Simulation summary

Q: What does ωB97M-V/C-PCM//B3LYP-D4 give for the Ge–N bond-breaking reaction of GeF<sub>3</sub>-NHGe(OH)<sub>3</sub> (a cluster representing an oxidized germanium nitride surface) with F⁻ in water (plus 3 explicit H2O, etchant conc. 1 M, proceeding associatively on a path other than the lowest found) (remark: this method missed its lab check)?
A: The activation free energy at 25 °C (largest rise from the reactants or any earlier minimum) is 46.8 kJ mol⁻¹.

Task: estimate the ωB97M-V/C-PCM//B3LYP-D4 result for the aqueous cleavage of the B-O bond of B(OH)F-OSi(OH)3 (a cluster model of borosilicate glass) by HF2⁻ with NH4⁺ (3 further explicit waters, etchant at 1 mol/L, its parts already together, associative path) (remark: this method missed its lab check; rough, as its top isn't a saddle).
Answer: largest free energy barrier at 25 °C measured from the reactants or any preceding on- or off-pathway minimum 49.9 kJ mol⁻¹ and log10 of the per-bond transition state theory rate in s⁻¹ at 25 °C with 1 M preformed etchant complex 4.1

Q: What does ωB97M-V/SMD//B3LYP-D4 give for the aqueous oxidation of the Si-Si bond of Si(SiH3)(OH)2-SiH3 (a cluster model of silicon) by HO2⁻ (6 further explicit waters, etchant at 1 mol/L, multistep oxidation) (remark: this method missed its lab check)?
A: The activation free energy at 25 °C (largest rise from the reactants or any earlier minimum) is 33.4 kJ mol⁻¹, the log10 of the reaction rate per bond in 1/s from the Eyring equation at 25 °C with 1 M etchant is 6.9 and the log10 of the bimolecular Eyring rate constant per bond (L mol⁻¹ s⁻¹, 25 °C, dilute limit) is 9.9.

Q: What does ωB97M-V/C-PCM//B3LYP-D4 give for the Mo–O bond-breaking reaction of the MoO<sub>3</sub> model cluster MoO<sub>2</sub>(OH)-OMoO<sub>2</sub>OH with AcOH in water (3 further explicit waters, etchant at 1 mol/L, a second alternative to the lowest path found, a path on which the metal first binds the new group) (remark: this method missed its lab check; the metal has fewer neighbors than in many solids, so may react far more easily than its film; the metal may hold too few waters; ωB97M-V's barriers on metals are below measured ones; forms with a further bridge, which can be much lower, were left out)?
A: The activation free energy at 25 °C (largest rise from the reactants or any earlier minimum) is 69.6 kJ mol⁻¹.

Task: estimate the ωB97M-V/C-PCM//B3LYP-D4 result for the aqueous cleavage of the Si-O bond of Si(OH)2-O in the ring Si(OH)2O(SiH2O)4 (a cluster model of SiO2) by H3PO4 with H3O⁺ (3 further explicit waters, etchant at 1 mol/L, its parts already together, an alternative to the lowest path found, associative path) (remark: this method missed its lab check; the vibrations don't confirm a saddle).
Answer: activation free energy at 25 °C (largest rise from the reactants or any earlier minimum) 84.4 kJ mol⁻¹

Q: What does PBE0-D3(BJ)/SMD//B3LYP-D4 give for the rupture of the Si–N linkage of SiF<sub>3</sub>–NHSiH<sub>3</sub> (a molecular model of silicon nitride) on reaction with the F⁻ ion in water (plus 4 explicit H2O, etchant conc. 1 M, proceeding associatively on a path other than the lowest found) (remark: this method missed its lab check; ωB97M-V's Si-N barriers are far below those from measured etch rates)?
A: The activation free energy at 25 °C (largest rise from the reactants or any earlier minimum) is 43.4 kJ mol⁻¹.

Q: What does ωB97M-V/C-PCM//B3LYP-D4 give for the oxidation of the In–P bond in InP (modeled as the cluster In(OH)<sub>2</sub>(H<sub>2</sub>O)-PH<sub>2</sub>) by H<sub>2</sub>O<sub>2</sub> together with H<sub>3</sub>O⁺ in water (3 additional explicit water molecules, 1 M preassociated etchant, stepwise oxidation) (remark: this method missed its lab check; probably too high, as this functional overestimates saddles with a long O-O bond; the metal has fewer neighbors than in many solids, so may react far more easily than its film; the metal may hold too few waters; ωB97M-V's barriers on metals are below measured ones)?
A: The activation free energy at 25 °C (largest rise from the reactants or any earlier minimum) is 105.9 kJ mol⁻¹ and the log10 of the per-bond transition state theory rate in s⁻¹ at 25 °C with 1 M preformed etchant complex is -5.8.

Task: estimate the LC-ωPBE-D3(BJ)/SMD//B3LYP-D4 result for the oxidation of the Si–Ge bond in the SiGe cluster model Si(OH)<sub>3</sub>-Ge(SiH<sub>3</sub>)<sub>3</sub> by H<sub>2</sub>O<sub>2</sub> in aqueous solution (3 additional explicit waters, etchant concentration 1 mol L⁻¹, via a stepwise oxidation mechanism, not the lowest route located) (remark: this method missed its lab check; ωB97M-V's barriers for Ge and SiGe are far above those from measured etch rates).
Answer: activation free energy at 25 °C (largest rise from the reactants or any earlier minimum) 120.7 kJ mol⁻¹